Simulation summary

Formula, Space group, Theory, Result
Al2Te4O11, P21/c, HSE06, computed least direct gap 4.17 eV; density 5.02 g/cm³; energy above competing phases 0 meV/atom
CaY2Te4, C2/m, HSE06, computed least direct gap 1.95 eV; computed band gap with spin-orbit coupling 1.33 eV
Mg3MoN4, Pmn21, HSE06, computed least direct gap 4.34 eV
NaGaGe2O6, C2/c, r²SCAN, computed least direct gap 3.87 eV